DFT results

## rhombohedral Li₂MgHgF₆ (space group R3), +3% uniaxial strain along [0001]
r²SCAN results
mean transverse strain ε_trans: -0.602 %